First-principles data

Calculations on an oxygen-on-fluorine substitution in F6GaK2Tl (R-3, rhombohedral) (on 1 of 18 sublattice sites) with r²SCAN+D3(BJ) yield a net spin moment of the cell of 1 μB and a largest spin moment on one atom of 0.545 μB.
With r²SCAN+rVV10, we obtain for an iron-on-tantalum substitution in thoreaulite (O6SnTa2) (on 1 of 8 sublattice sites) a net spin moment of the cell of 3 μB.
Calculations on a gallium-on-carbon substitution in copper(I) tetracyanoborate (CuBC4N4) (P-43m, cubic) (on 1 of 16 sublattice sites) with LDA yield a net spin moment of the cell of 1 μB and a largest spin moment on one atom of 0.331 μB.
Calculations on a neutral Cl vacancy in CsCrVCl6 (P312) (27-atom cell) with r²SCAN+rVV10 yield a net spin moment of the cell of 19 μB and a largest spin moment on one atom of 3.508 μB.
Calculations on the neutral chlorine vacancy in ClF3PdRb2 (Amm2, orthorhombic) (28-atom supercell) with OFR2 yield a net spin moment of the cell of 1 μB and a largest spin moment on one atom of 0.712 μB.
With optPBE-vdW, we obtain for P substituting for S in SrS2 (C2/c) (1 in 16) a net spin moment of the cell of 1 μB and a largest spin moment on one atom of 0.263 μB.
Calculations on Pb substituting for As (site 4 of 6) in BaAs2 (Pc) (1 in 24) with r²SCAN yield a net spin moment of the cell of 1 μB and a largest spin moment on one atom of 0.171 μB.
With GGA-PBEsol, we obtain for Ge substituting for P in PbBiPO5 (P-1) (1 in 6) a net spin moment of the cell of 1 μB and a largest spin moment on one atom of 0.170 μB.
Calculations on an antimony-on-magnesium substitution (4-fold site) in ordered inverse spinel magnesium orthotitanate (on 1 of 8 sublattice sites) with mTASK yield a net spin moment of the cell of 1 μB and a largest spin moment on one atom of 0.451 μB.
Calculations on the neutral carbon vacancy (next to 6 V) in C2Ga2MnV3 (P3m1, trigonal) (32-atom supercell) with r²SCAN+rVV10 (remark: doubtful) yield a net spin moment of the cell of 11.44 μB.
Calculations on a zinc-on-thallium substitution in Cl6ReTl2 (Fm-3m, cubic) (on 1 of 8 sublattice sites) with GGA-PBEsol (remark: not the ground state) yield a net spin moment of the cell of 11 μB and a largest spin moment on one atom of 1.797 μB.
With TASK, we obtain for a rhodium-on-silicon substitution in C-type lutetium pyrosilicate (dopant: Rh, 25%) a net spin moment of the cell of 1 μB and a largest spin moment on one atom of 0.583 μB.